1. GaW$_{4}$S$_{8}$ [F-43m]: r²SCAN magnetic moment at the W site 0.15 μ_B